BaMnF5 in P212121 | r2SCAN+U shifted to the HSE06 gap | refractive index at long wavelengths 1.58 | electronic permittivity 2.50 | refractive index at 589 nm 1.60 | birefringence at long wavelengths 0.031 | birefringence at 589 nm 0.038 | Abbe number 37
Co5Fe2Ti in I4/mmm | DFT (r2SCAN) | formation energy -0.17 eV per atom
AuY4PSe2 in P2/m | DFT (r2SCAN) | field gradient Vzz (P) 0.67 ×10²¹ V/m² | field gradient's asymmetry (P) 0.20
C10H12S4 in P-1 | r2SCAN+rVV10 | elastic constant (C44) 6.5 GPa | elastic constant (C55) 16.4 GPa | elastic constant (C66) 8.3 GPa | elastic constant (C14) 0.6 GPa | elastic constant (C15) 14.0 GPa | elastic constant (C16) 1.0 GPa